Computed values

Crystal & Space group & Method & Result \\
\hline
MgBe2H6 & Ibam & r2SCAN & crystal density 0.93 g cm⁻³; crystal binding energy relative to isolated atoms 2.72 eV atom⁻¹ \\
MgMn2Cl6 & P42/mnm & r2SCAN+U & maximum magnetic moment on an individual atom 4.50 Bohr magnetons; magnetization 0.00 T; energy of the lowest non-ferromagnetic order relative to the ferromagnetic state -15 meV per magnetic atom \\
K$_{5}$AuAs$_{2}$ & P6$_{3}$/mmc & HSE06 & computed band gap 1.06 eV \\
Na2MoF6 & P42/mnm & r2SCAN+U & crystal density 3.35 g cm⁻³; decomposition energy ΔE$_{d}$ (compound minus competing phases) -9 meV/atom \\
P3N5H4Br6 & Cm & r2SCAN+D4 & crystal density 2.92 g cm⁻³; decomposition energy ΔE$_{d}$ (compound minus competing phases) 87 meV/atom \\
RbEuTa$_{2}$O$_{7}$ & P4/mmm & PBEsol with Hubbard-I f levels & computed E$_{g}$ in the Hubbard-I limit (zero or 4f-level-limited) 1.9 eV \\
SrSnS$_{3}$ & Pnma & r2SCAN & formation enthalpy -1.30 eV atom⁻¹ \\
Ta$_{2}$VO$_{3}$ & Imma & PBE & net magnetic moment μ 0.00 μB/atom \\
NaLaNb$_{2}$O$_{7}$ & I$\bar{4}$m2 & the RPA on the volume (on PBEsol's orbitals) & RPA atomic volume 14.69 Å^3/atom \\
WI$_{2}$Cl$_{4}$ & P$\bar{1}$ & HSEsol & computed smallest direct gap 0.75 eV; crystal density 4.46 g cm⁻³ \\
Rb$_{2}$SbBrCl$_{4}$ & Cm & DD-RSH-CAM with spin-orbit coupling & computed band gap 5.38 eV \\
Li$_{4}$Ti$_{3}$O$_{8}$ & C2 & r2SCAN+U & crystal density 3.51 g cm⁻³ \\